[PBEsol] FeB-type HfSi(100) surface (Pnma), d_slab = 10.2 Å: surface energy = 2.71 J/m²
[PBE] AgSnSe2 (R-3m), (11-20) surface, 6.1 Å film: surface energy = 0.33 J/m²
[PBE] MoC (F-43m), (110) surface, 8.2 Å film (remark: doubtful: it includes the strain energy of another functional's geometry): surface energy = 1.82 J/m²
[r2SCAN] GeO2(100) surface (P4_32_12), d_slab = 10.0 Å (remark: doubtful: it includes the strain energy of another functional's geometry): surface energy = 0.53 J/m²
[PBEsol] fcc Mg(311) surface, d_slab = 5.4 Å: surface energy = 0.80 J/m² [expt.: Mg (P63/mmc): mean surface energy 0.79 J/m²]
[PET-MAD-S 1.6 (machine-learned potential)] Hf2Nb3(010) surface (Fmmm), d_slab = 9.8 Å: surface energy = 1.74 J/m²
[PBE] CaCdGeP2(11-20) surface (P6_3mc), d_slab = 4.0 Å (remark: doubtful: it includes the strain energy of another functional's geometry): surface energy = 0.60 J/m²
[PET-OMat-S (machine-learned potential)] TiSi (Cmmm), (010) surface, 16.7 Å film: surface energy = 1.03 J/m²
[PBE] GeCSi6 (Cm), (010) surface, 7.4 Å film: surface energy = 1.23 J/m²
[SevenNet-0 (machine-learned potential)] NiW(110) surface (P4/mmm), d_slab = 9.4 Å: surface energy = 2.94 J/m²
[PET-OMat-S (machine-learned potential)] layered hexagonal AlN(11-20) surface (P6_3/mmc), d_slab = 9.9 Å: surface energy = 2.01 J/m²
[PBE] TaNbAsP(100) surface (Imm2), d_slab = 6.7 Å (remark: doubtful: it includes the strain energy of another functional's geometry): surface energy = 2.35 J/m²
[PBE] bcc W(110) surface, d_slab = 11.3 Å: surface energy = 3.27 J/m² [expt.: W (Im-3m): mean surface energy 2.8 J/m² (crystal-vapor)]
[PET-OMat-S (machine-learned potential)] Ag2S (Cmcm), (010) surface, 7.4 Å film: surface energy = 0.11 J/m²
[revPBE] δ′-NbN (P63/mmc), (10-10) surface, 10.3 Å film (remark: doubtful: it includes the strain energy of another functional's geometry): surface energy = 2.02 J/m²
[r²SCAN+D3(BJ)-ATM] Ta5Nb(100) surface (P2/m), d_slab = 11.3 Å: surface energy = 3.14 J/m²
[PET-MAD-S 1.6 (machine-learned potential)] Pb2SSe(11-20) surface (R-3m), d_slab = 8.5 Å: surface energy = 0.28 J/m²
[PET-OMat-S (machine-learned potential)] InGaAsSb(11-20) surface (P3m1), d_slab = 8.6 Å: surface energy = 0.24 J/m²
[MACE-MPA-0 (machine-learned potential)] TiNiSi (F-43m), (110) surface, 7.8 Å film: surface energy = 2.03 J/m²
[revPBE+D3] 6H-ZnS(10-10) surface, d_slab = 7.5 Å: surface energy = 1.18 J/m²
[r²SCAN+SOC] AuSn2 (Fm-3m), (111) surface, 11.6 Å film (remark: doubtful: it includes the strain energy of another functional's geometry): surface energy = 0.36 J/m²
[EAM (force field)] Ni(111) surface (Fm-3m), d_slab = 4.1 Å: surface energy = 1.44 J/m² [expt.: Ni (Fm-3m): mean surface energy 1.9 J/m² (at high temperature, weighted wire creep)]
[SevenNet-l3i5 (machine-learned potential)] Ga4GeS8(110) surface (C2/m), d_slab = 7.0 Å (remark: doubtful: the cells may differ in a second way, such as a distortion that only some of them made, so their differences needn't come from the stated change): surface energy = -0.02 J/m²
[PET-OMat-S+D3(BJ) (machine-learned potential)] Na3PS4 (I-43m), (001) surface, 6.9 Å film: surface energy = 0.47 J/m²
[PBEsol] MnNiTe2 (R-3m), (11-20) surface, 5.7 Å film: surface energy = 0.67 J/m²
[PBE] Fe3Co2Pd(100) surface (Cmmm), d_slab = 4.0 Å: surface energy = 1.90 J/m²
[PBEsol] HfSnO4 (P21/c), (010) surface, 9.6 Å film: surface energy = 1.39 J/m²
[MEAM (force field)] PtNi3(100) surface (C2/m), d_slab = 4.2 Å: surface energy = 1.62 J/m²
[PBEsol] MgGeN2(10-10) surface (R-3m), d_slab = 5.1 Å: surface energy = 1.82 J/m²
[PBEsol] AgInSn (Amm2), (010) surface, 8.7 Å film: surface energy = 0.62 J/m²
[PBE] chalcopyrite CuGaSe2 (I-42d), (110) surface, 6.0 Å film: surface energy = 0.30 J/m²
[MACE-MPA-0 (machine-learned potential)] PdSi(001) surface (P2_13), d_slab = 7.3 Å: surface energy = 0.74 J/m²